[vdW-DF-cx] Mg14SiSb (P-6m2), neutral O interstitial, 32-atom cell: density of states within about 0.4 eV of the Fermi level = 0.338 states/eV per atom
[r²SCAN] VWGeSi3 (P4mm, tetragonal): density of states within about 0.4 eV of the Fermi level = 0.301 states/eV per atom
[MGGAC] TaW2MoS8 (Cm), Se substituting for S (site 1 of 8), 1 in 32: density of states within about 0.4 eV of the Fermi level = 0.226 states/eV per atom
[r²SCAN] CaNbPd6 (P4/mmm, tetragonal) (remark: doubtful): density of states within about 0.4 eV of the Fermi level = 0.388 states/eV per atom